Task: estimate the ωB97X-D3(BJ) result for the insertion HfF$_4$(g) + SiF$_2$(g) → Hf(SiF$_3$)F$_3$(g).
Answer: internuclear separation of the reacting Hf–F bond in the first reactant 1.90 Å, BO_Mayer(Hf–F) of the reacting bond in reactant 1 0.98 and first reactant's Hirshfeld charge on hafnium 1.07 e

Task: estimate the ωB97X-D3(BJ) result for the product complex of the gas-phase silylation HfF4 + SiHCl3 → Hf(SiCl3)F3 + HF (singlet).
Answer: scissile Hf–F bond distance 2.31 Å, MBO(Hf–F) for the bond broken during the reaction 0.27, scissile H–Si bond distance 2.70 Å, MBO(H–Si) for the bond broken during the reaction 0.00, separation of the hafnium and silicon atoms between which the reaction forms a bond 2.76 Å and MBO of the Hf–Si bond that forms in the reaction 0.77